Within DFT-r2SCAN, the (101) surface plane of AcGe2Ni (space group Pmmn, No. 59) (no spin) is found to have a specific surface energy of 1.08 J/m².
The (10-1) surface plane of Te8Zr11 (space group C2/m, No. 12) was studied in r2SCAN+rVV10, where its E_vac − EF equals 3.73 eV.